Calculated properties

orthorhombic copper(II) tantalate (Immm, orthorhombic), aluminum on the copper site (site 2 of 2), substituted fraction x = 1/4 by LC-ωPBE → computed energy separation between the highest filled and lowest empty states 4.917 eV, cell spin magnetic moment 2 μ_B, highest spin moment of any atom 0.756 μ_B
(110)-oriented tetragonal Hf-Zr-Bi compound HfZrBi surface (I4mm, tetragonal), film 13.2 angstroms in thickness by DFT-PBEsol → electronic DOS in a window of about ±0.2 eV centered on the Fermi energy 1.089 states/eV per atom
hexagonal potassium zinc phosphide (KZnP) (P63/mmc, hexagonal), (11-20)-oriented surface, film 10.1 angstroms in thickness by DFT-PBEsol → computed electronic band gap 1.30 eV
trigonal Hf2NbS3Te3 (P3m1, trigonal) by r²SCAN+SOC → electronic DOS in a window of about ±0.4 eV centered on the Fermi energy 0.403 states/eV per atom